Computed values

1. MnCu2Zn6(010) (#12), 5.7-Å-thick slab: HSE12 (remark: not the ground state) calculated band gap 0.0 eV
2. Au6Ag2Ge (Cmmm), (010) surface, 14.1 Å film: r²SCAN+SOC calculated band gap 0.0 eV
3. Sc3RuPt2(10-10) (#164), 15.8-Å-thick slab: HSE06 calculated band gap 0.0 eV
4. ZnSiO3 (zinc metasilicate) (#72): HSE06 (remark: doubtful: the cells may differ in a second way, such as a distortion that only some of them made, so their differences needn't come from the stated change) calculated band gap 5.4 eV
5. Ca2AgGaN (P21/m): HSE06 calculated band gap 0.0 eV
6. Y2Rh2Zn (#15): r2SCAN calculated band gap 0.0 eV
7. UCuBi2(100) (#129), 9.0-Å-thick slab: HISS (remark: not the ground state) calculated band gap 0.0 eV
8. Ba2IrNiZn6(11-20) (#166), 13.2-Å-thick slab: HSE06 calculated band gap 0.0 eV
9. rocksalt thorium mononitride(001), 15.4-Å-thick slab: HISS calculated band gap 0.0 eV
10. FrTlCl3, (110) film, about 8 Å thick, with Br for the outermost Cl: PBEsol calculated band gap 1.7 eV
11. AcZnAsO (P4/nmm), (101) surface, 11.3 Å film: HSE06 calculated band gap 1.6 eV
12. Cd4HgS4Te (Cm), (010) surface, 4.2 Å film: HISS calculated band gap 3.1 eV
13. BaRu2As2, thin (101)-oriented layer, ~8 Å thick, indexed on the ordered crystal's axes, outermost As replaced by Sb: r2SCAN calculated band gap 0.0 eV
14. LaZrCu (Cmcm): BLYP calculated band gap 0.0 eV
15. PtNi2B(001) (#63), 10.5-Å-thick slab: PBEsol calculated band gap 0.0 eV
16. LaRhSb2 (#129): HSEsol calculated band gap 0.0 eV